Calculated properties

Fe3Ni3Pt8In2 (Fmm2); r²SCAN; electronic DOS in a window of about ±0.4 eV centered on the Fermi energy: 0.547 states/eV per atom; DOS spin polarization near E_F: -46.18 %; maximum local spin moment: 3.448 μB; energy of mixing ΔE_mix (reference states: Fe3Pt4In and Ni3Pt4In, both in space group Pmmm): -47.94 meV per atom